First-principles data

When Rb3NaMg4F12 in Im-3m is calculated with PBE, the E_form is -3.2 eV/atom. When GaSc3O6 in R3 is calculated with PBEsol (remark: doubtful: it includes the strain energy of another functional's geometry), the E_form is -3.2 eV/atom. In the lab, RbH2PO4 (I-42d) shows a formation enthalpy of -1569.7 kJ/mol (298 K). When RbH2PO4 in P21/m is calculated with MACE-MPA-0 (machine-learned potential), the E_form is -2.0 eV/atom. We ran PET-MAD-S 1.6+D3(BJ) (machine-learned potential) on a free-standing 2D crystal of Sb2SSeTe in R3m (thickness 1 layer) and found that its E_form is -0.2 eV/atom. We ran r²SCAN on In2GaAlSb4 in I-42m and found that its E_form is -0.2 eV/atom. When InGaPSb in Cm is calculated with vdW-DF (remark: doubtful: it includes the strain energy of another functional's geometry), the E_form is -0.1 eV/atom. Experiment gives AlB2 (P6/mmm) a formation enthalpy of -66.94 kJ/mol (298 K). We ran PET-OMAD-S (machine-learned potential) on AlB2 in P6/mmm and found that its E_form is 0.0 eV/atom. When Fe5ZnO8 in F-43m is calculated with RPBE (remark: not the ground state; doubtful: it includes the strain energy of another functional's geometry), the E_form is -1.0 eV/atom. When TiTaAlC in P-3m1 is calculated with SevenNet-l3i5 (machine-learned potential), the E_form is -0.7 eV/atom. We ran r²SCAN on SnPt2S2Se4 in C2 (remark: doubtful: it includes the strain energy of another functional's geometry) and found that its E_form is -0.5 eV/atom. When Zr6CN5 in C2/m is calculated with SevenNet-0 (machine-learned potential), the E_form is -1.6 eV/atom. When K2PbPCl in Cmmm is calculated with r²SCAN, the E_form is -0.8 eV/atom. When W4Co4B2AsP in Pm is calculated with TPSS (remark: doubtful: it includes the strain energy of another functional's geometry), the E_form is -0.3 eV/atom. We ran LDA on PbGeSi in Cm and found that its E_form is 0.3 eV/atom. We ran vdW-DF-C09 on niobium(IV) selenide (NbSe2) in P63/mmc (remark: doubtful: it includes the strain energy of another functional's geometry) and found that its E_form is -0.9 eV/atom. When YSc4Al3N8 in Pm is calculated with SevenNet-l3i5 (machine-learned potential), the E_form is -1.5 eV/atom. We ran PET-MAD-S 1.6 (machine-learned potential) on YScInAlN4 in Pm and found that its E_form is -1.3 eV/atom. We ran PBE on Sc2InGaN4 in I4/mmm and found that its E_form is -0.8 eV/atom. We ran PBEsol on Mo3IrO8 in P2/m and found that its E_form is -1.6 eV/atom. When ZrSn3S8 in P2/m is calculated with PET-OMat-S+D3(BJ) (machine-learned potential), the E_form is -0.8 eV/atom. We ran r²SCAN on Hf2Mn in Fd-3m (remark: doubtful: it includes the strain energy of another functional's geometry) and found that its E_form is 0.1 eV/atom. When tetragonal Bi2Pd is calculated with r²SCAN (remark: doubtful: it includes the strain energy of another functional's geometry), the E_form is -0.2 eV/atom. We ran PBEsol on Pb3ZrHf2O9 in Amm2 and found that its E_form is -2.6 eV/atom. When Si5C in I-4m2 is calculated with PBEsol, the E_form is 0.2 eV/atom. We ran PET-OMat-S (machine-learned potential) on Be2Zn4S3Se3 in Cm and found that its E_form is -0.8 eV/atom. When Ba3Pd6P3Sb2As in Cm is calculated with PBEsol, the E_form is -0.8 eV/atom. When Zr3Ta3Al2C4 in P-3m1 is calculated with LAK (remark: doubtful: it includes the strain energy of another functional's geometry), the E_form is -0.7 eV/atom. When Ni4HfZrSi4 in Cmmm is calculated with PBEsol, the E_form is -0.9 eV/atom. When dipotassium pentafluoroaluminate (K2AlF5) in P4/mmm is calculated with PBE, the E_form is -3.2 eV/atom. We ran LDA on RbSbF6 in R-3 (remark: doubtful: it includes the strain energy of another functional's geometry) and found that its E_form is -2.6 eV/atom. We ran MACE-MPA-0 (machine-learned potential) on Mg2ZnO3 in I4/mmm and found that its E_form is -2.4 eV/atom. We ran PBE on GeSiO4 in Pmn21 (remark: doubtful: it includes the strain energy of another functional's geometry) and found that its E_form is -2.1 eV/atom.